Calculated properties

At the rev-vdW-DF2 level, the reaction MoH2Cp2(g) + 2/3 Si3H8(g) → MoSi2(s) + 2 CpH(g) + 8/3 H2(g) (remark: this method missed its lab check, putting depositions too far uphill) shows a ΔE$_{el}$ for the reaction of -1.71 eV, a reaction free energy ΔG(T = 200 °C, p$_{i}$ = 1 bar for each gas) of -3.43 eV, a reaction free energy ΔG(T = 300 °C, p$_{i}$ = 1 bar for each gas) of -3.78 eV and a reaction free energy ΔG(T = 400 °C, p$_{i}$ = 1 bar for each gas) of -4.12 eV.
At the optB88-vdW//rev-vdW-DF2 level, the reaction Co(iPr-amd)2(g) + 4 SiH3Cl(g) → CoSi2(s) + 2 HiPr-amd(g) + 2 SiCl2(g) + 5 H2(g) (HiPr-amd: N,N'-diisopropylacetamidine, iPr-amd: N,N'-diisopropylacetamidinate) (remark: this method missed its lab check, putting depositions too far uphill) shows a ΔE$_{el}$ for the reaction of -0.45 eV, a reaction free energy ΔG(T = 200 °C, p$_{i}$ = 1 bar for each gas) of -3.01 eV, a reaction free energy ΔG(T = 300 °C, p$_{i}$ = 1 bar for each gas) of -3.52 eV and a reaction free energy ΔG(T = 400 °C, p$_{i}$ = 1 bar for each gas) of -4.03 eV.
According to rev-vdW-DF2, the reaction WBr5(g) + 5/4 N2H4(g) → W(s) + 5/4 N2(g) + 5 HBr(g) (remark: this method missed its lab check, putting depositions too far uphill) has a ΔE$_{el}$ for the reaction of 0.65 eV, a reaction free energy ΔG(T = 200 °C, p$_{i}$ = 1 bar for each gas) of -2.55 eV, a reaction free energy ΔG(T = 300 °C, p$_{i}$ = 1 bar for each gas) of -3.08 eV and a reaction free energy ΔG(T = 400 °C, p$_{i}$ = 1 bar for each gas) of -3.61 eV.
According to rev-vdW-DF2, the gas–solid reaction RuCl4(g) + 2 H2O(g) -> Ru(s) + O2(g) + 4 HCl(g) (remark: this method missed its lab check, putting depositions too far uphill) has a ΔE$_{el}$ for the reaction of 2.93 eV, a reaction free energy ΔG(T = 200 °C, p$_{i}$ = 1 bar for each gas) of 1.45 eV, a reaction free energy ΔG(T = 300 °C, p$_{i}$ = 1 bar for each gas) of 1.21 eV and a reaction free energy ΔG(T = 400 °C, p$_{i}$ = 1 bar for each gas) of 0.97 eV.